a-InGaZnO4 (cooling rate 3 K/ps), O atom (bonded to 2 Ga and 1 Zn at 1.81 to 1.95 Å), defect-free, melt-quenched sample 4 | r²SCAN (remark: such values missed their lab check; a learned potential made the glass) | ¹⁷O quadrupolar coupling constant C_Q: 4.93 MHz | ηQ: 0.68
aqueous Si-Ge scission with F⁻ as the etching species (SiH(GeH3)2-GeH3 cluster for SiGe), plus 3 explicit H2O, etchant conc. 1 M, proceeding associatively | ωB97M-V/SMD//B3LYP-D4 (remark: this method missed its lab check) | E_elec(RC) rel. to isolated reactants: -24.3 kJ mol⁻¹ | electronic energy change from the separated reactants to the first transition state (forming the Si-F bond): 3.0 kJ mol⁻¹ | electronic energy of INT1 (adduct) relative to the isolated reactants: -12.0 kJ mol⁻¹ | electronic energy of the post-cleavage intermediate Int2 (new ligand on the central atom) relative to the separated-reactant asymptote: 14.8 kJ mol⁻¹ | electronic energy of the third transition state relative to the separated reactants (Si-O forms and H transfer): 43.5 kJ/mol | E_elec(PC) rel. to isolated reactants: -61.2 kJ mol⁻¹
bare Ru(0001), reaction Ru(EtCp)(dmpd) → C14H19Ru* + H* (by C-H scission; Ru(EtCp)(dmpd) = (2,4-dimethylpentadienyl)(ethylcyclopentadienyl)ruthenium) at a full inhibitor layer of bis(dimethylamino)dimethylsilane (bound by SiMe2(NMe2)2 → SiC6H17N2* + ½ H2; 1.9 per nm²), less one molecule per cell,, 1.57 nm² cell, gas at 10 Pa | transition-state theory on r2SCAN+rVV10 (remark: not checked against measurements; an unconfirmed saddle; with estimated vibrations) | Arrhenius parameter Ea for the rate constant from the adsorbed state at 250 °C: 0.21 eV | log10 A (s⁻¹), reaction from the adsorbed state, 250 °C: 14.0 | log10 of the surface reaction rate constant relative to the adsorbed state, k in s⁻¹, T = 250 °C: 12.0 | log10 of the backward rate constant (s⁻¹) at 250 °C: 5.0 | decadic logarithm of the reaction probability per incident molecule at 250 °C: 0.0
N on O's site in amorphous In-Ga-Zn oxide (In:Ga:Zn = 2:1:3), at an O site originally bonded to Zn at 1.89 Å, In at 2.05 Å, In at 2.12 Å | HSE06 (relaxed in HSE06) (remark: a learned potential made the glass; not checked against measurements, and a related check on crystals missed; one site in one model) | reaction energy for filling the oxygen vacancy with ½N2 (charge state 0 → -1, Fermi level at the CBM, negative if favorable): 1.46 eV | reaction energy for filling the oxygen vacancy with ½N2 (charge state +2 → -1, Fermi level at the CBM, negative if favorable): 1.74 eV
polar dissociation of an isolated MoCl(CO)3 molecule to MoCl(CO)2⁻ and CO⁺ by electron impact | r2SCAN-D4//ωB97X-D3(BJ) (remark: not checked against measurements) | thermochemical threshold at 0 K: 13.44 eV
addition channel of the gas-phase WO2Cl2 + SiH4 reaction leading to WH(O)(SiH3O)Cl2 | transition-state theory with Eckart tunneling on PW6B95-D3(BJ)//ωB97X-D3(BJ) (remark: not checked against measurements; may be far slower at low pressure) | log₁₀[k∞(100 °C)/(cm³ molec⁻¹ s⁻¹)]: -21.9 | log₁₀[k∞(200 °C)/(cm³ molec⁻¹ s⁻¹)]: -20.1 | log₁₀[k∞(300 °C)/(cm³ molec⁻¹ s⁻¹)]: -18.9 | log₁₀[k∞(400 °C)/(cm³ molec⁻¹ s⁻¹)]: -18.0
amorphous Ta2O5 with 4.7 OH/nm², reaction O-H* + Ti(NMe2)4 → O-Ti(NMe2)3* + HNMe2 (first ligand exchange), surface supercell of 1.27 nm² | rev-vdW-DF2//r2SCAN+rVV10 (remark: not checked against measurements; one patch of a glass that a learned potential made) | reactant adsorption energy (negative if bound): -1.04 eV | energy change on going from the separated reactants to the separated products: -1.58 eV | ΔE_rxn from the separated reactants to the separated products, at the most favourable site found: -1.62 eV | reaction energy from separated reactants to adsorbed products, before desorption: -1.96 eV | E_des of the gaseous product: 0.38 eV
WS2, recoiling S atom, 2H polytype, bonded to 3 W, 150-atom cell at 0 K, at r2SCAN+rVV10's lattice, kicked about 3° off the line of one of its bonds, away from that neighbour, 98° from pointing at a bonded neighbour, 133° from the c axis, on a line that passes 0.3 Å from the S atom 4.8 Å ahead, one trajectory after a recoil of 9.95 eV | r2SCAN molecular dynamics | instantaneous KE of the primary recoil (t = 4.23 fs): 9.37 eV | instantaneous KE of the primary recoil (t = 5.73 fs): 8.98 eV | instantaneous KE of the primary recoil (t = 8.83 fs): 8.05 eV | instantaneous KE of the primary recoil (t = 12.12 fs): 6.99 eV | instantaneous KE of the primary recoil (t = 17.55 fs): 5.34 eV | instantaneous KE of the primary recoil (t = 26.18 fs): 3.37 eV
a 3-atom W cluster on α-cristobalite SiO2(101) with 4.9 single silanols per nm² | r2SCAN+rVV10 (remark: this method missed its lab check; reactions weren't searched for, so a lower one may exist) | energy of the surface-bond-breaking configuration relative to the lowest-energy intact configuration: -2.32 eV
the aqueous equilibrium [Pb(H2O)6]²⁺ + HPO4²⁻ ⇌ [Pb(HPO4)(H2O)3] + 3 H2O, ligand, in any protonation state: phosphate | ωB97M-V/SMD//B3LYP-D4 with 12 explicit outer waters (remark: this method missed its lab check; the method's mean absolute error on like measurements is 1.8 log units) | log10 K_assoc at T = 25 °C: 4.6 | ΔG°_rxn(25 °C): -26.4 kJ mol⁻¹
O vacancy near the a-HfO2/monolayer-WSe2 interface, 3-coordinated site (all Hf) in amorphous HfO2, 2.0 Å away from interface 2 | r2SCAN+rVV10 (remark: one site in one model; one charge is only metastable; the defect moves or rebonds away from this site; the same calculation in HSE06 missed its lab check) | Et − EV (+1/0, ML WSe2): -0.58 eV
rock-salt MgO with 6 Be for Mg in 16 formula units, one quasi-random cell, stress-free, space group P1, pseudocubic axes a ≤ b ≤ c | PBEsol on r2SCAN+rVV10 geometries (remark: not checked against measurements; the rock-salt cell is probably only metastable; the rock-salt cell is far from its ideal form) | average magnesium Born charge along a: 1.94 e | mean Born effective charge Z*bb of Mg: 2.01 e | ⟨Z*cc⟩ of Mg: 1.95 e | average beryllium Born charge along a: 1.75 e | mean Born effective charge Z*bb of Be: 1.76 e | ⟨Z*cc⟩ of Be: 1.71 e
α-Al2O3, Er dopant on an Al site (Er_Al), charge state 0, defect concentration 1×10²⁰ cm⁻³, orientational average | r2SCAN + T-matrix and Boltzmann transport (remark: this method missed its lab check; may not be converged in the phonon mesh) | lattice thermal conductivity at 300 K with defect scattering from the mass difference only: 28.3 W/m-K | lattice thermal conductivity κL at 300 K including only the force-constant perturbation of the defect: 32.0 W/m-K
wurtzite CoO(0001) with 5.7 bridging OH per nm² (a model of cobalt's native oxide), reaction HfCl4 → HfCl3* + Cl* at a full inhibitor layer of acetylacetone (enol) (bound by Hacac + OH* → C5H7O2* + H2O; 2.8 per nm²), 1.40 nm² cell | r2SCAN+rVV10 (remark: an unconfirmed saddle) | q_Bader of the reacting Co atom at the transition state: 1.23 e | q_Bader of the reacting O atom at the transition state: -1.23 e | q_Bader of the reacting Hf atom at the transition state: 2.52 e | q_Bader of the reacting Cl atom at the transition state: -0.69 e
amorphous HfO2 with 6.7 OH per nm², reaction OH* + SiMe3(NHSiMe3) → hmds* + H2O (SiMe3(NHSiMe3) = hexamethyldisilazane), 1.19 nm² cell, gas at 10 Pa | transition-state theory on ωB97M-V//r2SCAN+rVV10 (remark: r2SCAN+rVV10 missed its lab check on sticking probabilities; one patch of a glass that a learned potential made; with estimated vibrations) | log10 of net reaction events per site per second at 150 °C, disregarding competing reactions: -9.0 | log10 of net reaction events per site per second at 250 °C, disregarding competing reactions: -7.6 | log10 of net reaction events per site per second at 350 °C, disregarding competing reactions: -6.6 | log10 of net reaction events per site per second at 450 °C, disregarding competing reactions: -5.9
gas-phase reaction Zr(SiH3)(NMe2)3 → Zr(NMe2)3 + SiH3 | ωB97M(2)//PBE0-D3(BJ) (remark: not checked against measurements) | bond dissociation enthalpy, ΔH_298: 283.0 kJ mol⁻¹